Calculated properties

Q: What does r2SCAN+U fit to orders give for dimanganese trioxide (Cc, monoclinic) (transition: Curie)?
A: The θ$_{CW}$ (fit to energies of magnetic configurations) is 241 K, the magnon bandwidth from energy mapping is 68 meV and the spin-wave stiffness D from energy mapping is 56 meV Å².
In experiments on Mn2O3 (γ, I41/amd), the Curie-Weiss temperature is -150 K (approximate).